DFT results

r2SCAN+rVV10 run on MgSb2Te4 (Fd-3m) finished: binding energy of a hydrogen-like donor = 3.2 meV, orbital radius of a hydrogen-like donor = 76.2 Å, static permittivity that screens a point charge = 29.8
r2SCAN run on ThTaN3 (Cmcm), (130) surface finished: surface energy = 1.03 J/m2
r2SCAN run on MgZr4C2N3 (Immm) finished: formation energy = -1.45 eV/atom
r2SCAN run on Ni10Cu2Zn4N3 (I4/mmm) finished: bulk modulus = 200 GPa